Within r2SCAN+rVV10, the SnS-type SnTe monolayer (biaxial strain ε = -1%, relaxation started from a polar configuration) (remark: not checked against measurements) is found to have a shortest Sn–Te interatomic distance for Sn with 5 neighbours of 2.90 Å and a longest Sn–Te bond distance at the 5-coordinate Sn site of 3.31 Å.